DFT results

According to r²SCAN+rVV10, a ZrSe2/HfSeS heterobilayer has an interlayer binding energy per unit area of 13.61 meV Å⁻², an interlayer distance of 3.367 Å and an interface dipole (ID) of 0.032 eV.

According to r²SCAN+rVV10 with HSE06 band edges, P42/mnm GeO2(110) grown on P63/mmc GaSe(0001) has a band offset VBM(film) − VBM(substrate) of -3.55 eV and a band offset CBM(film) − CBM(substrate) of -1.60 eV.

At the r²SCAN+rVV10 with HSE06 band edges level, P21/m HfS3(001) grown on R-3 CaMgC2O6(21-34) shows a band offset VBM(film) − VBM(substrate) of 1.41 eV and a band offset CBM(film) − CBM(substrate) of -3.85 eV.

At the HSE06 with spin–orbit coupling level, AlAs0.625Sb0.375/GaAs0.1875Sb0.8125, strained to InP (001) shows a band offset CBM(second layer) − CBM(first layer) of -0.073 eV, a band offset VBM(first layer) − VBM(second layer) of -0.820 eV, a calculated band gap of the first layer of 1.523 eV and a calculated band gap of the second layer of 0.630 eV.